Computed values

Task: estimate the PET-OMAD-S (machine-learned potential) result for C-site N (NC) (next to 6 Zr) in ordered Hf0.5Zr1.5C (P-3m1) (1/12 substitution).
Answer: substitution energy E_sub -2.25 eV

Task: estimate the PBEsol result for Ge-site Au (AuGe) in ZnGeO3 ilmenite (1/8 substitution).
Answer: calculated energy gap between occupied and unoccupied states 0.547 eV

Task: estimate the HSEsol result for a (100)-oriented BaMg2AgSi surface (I4mm) (slab thickness = 6.8 Å).
Answer: work function 3.47 eV

Q: What does HSE06 give for SrScCuTe3 (P21/m)?
A: The calculated max. energy gap near EF is 0.895 eV and the calculated energy gap between occupied and unoccupied states is 0.895 eV.

Task: estimate the HISS result for the (110) surface of CsAuSe3 (C2/c) (11.0 Å film).
Answer: valence band maximum below the vacuum level 5.87 eV

Q: What does LDA give for InAsS3 (Immm)?
A: The hole effective mass (harmonic mean over directions) is 0.957 mₑ.

Task: estimate the r²SCAN result for Zn-site Au (AuZn) in Ti5ZnGa2 (C2/m) (1/4 substitution).
Answer: length of lattice vector a 5.662 angstrom, length of lattice vector b 5.662 angstrom, cell parameter along the c axis 8.413 angstrom, average distance from the dopant site to its 12 nearest neighbors 2.876 angstrom and relative change in volume per atom 0.519 %

Q: What does MS-PBEl give for the (001) surface of MgAuAg3 (Cmcm) (8.1 Å film)?
A: The work function is 4.06 eV.

Task: estimate the LDA result for the neutral Ge vacancy (VGe) in GeSi2 (P63/mmc) (Si-rich limit, 36-atom supercell) (remark: doubtful: it includes the strain energy of another functional's geometry).
Answer: formation energy E_f 2.54 eV

Task: estimate the r²SCAN+SOC result for Ta4AuC2As (P-6m2).
Answer: N(E) within ~0.4 eV of EF 0.338 states/eV per atom

Task: estimate the HSE06 result for a neutral S-on-Zn antisite (SZn) in ordered ZnS0.25Se0.75 (P-43m) (32 atoms per supercell).
Answer: average outward displacement of the defect's nearest neighbors 0.123 angstrom and largest displacement of a host atom 0.336 angstrom

Q: What does r²SCAN give for a neutral Sn vacancy (site 3 of 3) in HfSn3O8 (Cm) (36-atom cell, from the pure elements)?
A: The formation energy E_f is 11.82 eV.

Q: What does r²SCAN give for a (11-20)-oriented Nb2SC MAX phase surface (slab thickness = 8.2 Å)?
A: The average nearest-neighbor distance ⟨dNN⟩ is 2.243 angstrom, the extent of the slab's atomic coordinates along the surface normal is 7.133 angstrom and the minimum nearest-neighbour distance is 2.103 angstrom.

Task: estimate the HSE06 result for Rh3Cu7 (C2/m).
Answer: N(E) within ~0.2 eV of EF 0.504 states/eV per atom

Q: What does PBEsol+SOC give for Pt-site Fe (FePt) in Ir3Pt (P4/mmm) (1/8 substitution)?
A: The N(E) within ~0.4 eV of EF is 1.055 states/eV per atom, the total spin magnetic moment of the cell is 3.207 μB, the highest spin moment of any atom is 2.836 μB and the magnitude of the largest atomic orbital magnetic moment is 0.045 μB.

Q: What does SOGGA give for the neutral La vacancy (VLa) in LaRhSiN (P4/nmm) (32-atom supercell, referenced to the pure elements) (remark: doubtful: it includes the strain energy of another functional's geometry)?
A: The formation energy E_f is 4.96 eV.